* Ti2Hg (I4/mmm, no. 139): GGA-PBEsol ΘD (elastic) 273.5 K
* Ti2ZnGa (I4/mmm): HSE ΘD (elastic) 387.5 K
* NbVSe5 (C2, no. 5): PET-OMat-S (machine-learned potential) ΘD (elastic) 252.6 K
* Nb2W2C3 (Imm2, no. 44): GGA-PBEsol ΘD (elastic) 576.6 K
* Sn2Ge3C (Imm2): r²SCAN ΘD (elastic) 326.2 K
* Mg2CdHgTe4 (I-4): HISS+SOC ΘD (elastic) 173.4 K
* In2BiTe (R-3m, no. 166): LDA ΘD (elastic) 179.3 K
* IrAgCu2Al4 (Cmm2): GGA-PBEsol ΘD (elastic) 357.9 K